Simulation summary

PBEsol predicts that CuAuAl2Se4 (space group I-4, #82) (remark: doubtful: the cell and its end members may not have kept one structure) has an energy relative to the composition-weighted average of CuAlSe2 and AuAlSe2 in their I-42d forms of 1.039 meV per atom.